Compound  Functional  Remark  ΔE_rxn (species adsorbed separately) [eV]
Al(CH3O)I2(ads) → AlI2(ads) + CH3O(ads) on Al-terminated ZrAl3-type ZrAl3(110)  optB88-vdW//rev-vdW-DF2  this method puts whole depositions too far uphill  0.30